Computed values

When the initial uptake of Mo(CO)6 with no inhibitor on wurtzite CoO(0001) with 5.7 bridging OH per nm² (a model of cobalt's native oxide) versus amorphous SiO2 with 4.1 OH per nm² (precursor at 10 Pa) is calculated with transition-state theory on rev-vdW-DF2//r²SCAN+rVV10 (no better than guessing on published processes) (remark: this method missed its lab check on sticking probabilities; first steps on ideal surfaces, not a film's selectivity; one patch of a glass that a learned potential made; the slab has a lower form; this approach missed its lab check on selectivity; this method nearly closes the oxide's gap), the log10 of the uptake rate on oxidised Co over that on SiO2 (150 °C) is 1.2, the log10 of the uptake rate on oxidised Co over that on SiO2 (250 °C) is 0.9 and the log10 of the uptake rate on oxidised Co over that on SiO2 (350 °C) is 0.6.